Calculated properties

the gas-phase abstraction MoO2F2 + SiCl3 → MoO2F + SiCl3F; ωB97X-D3(BJ); q_Mo (Hirshfeld, product 1) 0.95 e; newly formed Si–F bond distance in product 2 1.58 angstrom; Mayer bond order of the new Si-F bond in the second product 1.18; Hirshfeld charge at the Si center of the second product 0.42 e
gas-phase abstraction Mo((CH3)3CN)2(N(CH3)2)2 + OH → Mo((CH3)3CN)2(CH3NCH2)(N(CH3)2) + H2O; ωB97X-D3(BJ); q_Mo (Hirshfeld, product 1) 0.75 e; newly formed O–H bond distance in product 2 0.96 angstrom; Mayer bond order of the new O-H bond in the second product 1.00; Hirshfeld charge at the O center of the second product -0.33 e